Task: estimate the HSEsol result for Zn2AuBaSi (I4mm, no. 107).
Answer: density of states within about 0.2 eV of the Fermi level 0.311 states/eV per atom

Task: estimate the r2SCAN result for ZnCuAgBa (R3m, no. 160).
Answer: density of states within about 0.2 eV of the Fermi level 0.519 states/eV per atom, Drude plasma energy (mean over directions) 4.986 eV, Drude plasma energy (in the basal plane) 5.768 eV, Drude plasma energy (along c) 2.835 eV, resistivity times mean free path, ρλ (mean over directions) 14.71 10⁻¹⁶ Ω m² and resistivity times mean free path, ρλ (in the basal plane) 11.71 10⁻¹⁶ Ω m²

Task: estimate the HSE06 result for TeSe3 (R-3c, no. 167) (remark: doubtful).
Answer: density of states within about 0.2 eV of the Fermi level 0.335 states/eV per atom

Task: estimate the HSE06 result for Ga2In2Ba (I4/mmm, no. 139) (P = 6 GPa).
Answer: density of states within about 0.2 eV of the Fermi level 0.175 states/eV per atom

Q: What does LDA give for Sn2SiC (P3m1, no. 156) (-1% [0001] uniaxial strain)?
A: The density of states within about 0.2 eV of the Fermi level is 0.174 states/eV per atom.

Q: What does HISS give for ZnCdGe (Cmcm, no. 63) (remark: doubtful: the cell's symmetry or starting geometry may have kept it from a lower structure)?
A: The density of states within about 0.2 eV of the Fermi level is 0.245 states/eV per atom.

Q: What does r2SCAN give for Zn8Mo (I4/mmm, no. 139) (with the lattice vectors of MoPd8)?
A: The density of states within about 0.2 eV of the Fermi level is 0.417 states/eV per atom.

Q: What does optB88-vdW give for VGe2 (I4/mmm, no. 139)?
A: The density of states within about 0.2 eV of the Fermi level is 0.494 states/eV per atom and the mean Fermi velocity is 4.433 10⁵ m/s.

Task: estimate the r2SCAN result for AlZr4N3 (Pm-3m, no. 221).
Answer: density of states within about 0.2 eV of the Fermi level 0.352 states/eV per atom

Q: What does OFR2 give for IrCuAl6 (P4/mmm)?
A: The density of states within about 0.2 eV of the Fermi level is 0.367 states/eV per atom.

Task: estimate the LDA result for β-ZrSi (Cmcm, no. 63).
Answer: density of states within about 0.2 eV of the Fermi level 0.272 states/eV per atom and mean Fermi velocity 5.091 10⁵ m/s

Q: What does vdW-DF-C09 give for VNb3 (Cmcm, no. 63)?
A: The density of states within about 0.2 eV of the Fermi level is 1.464 states/eV per atom.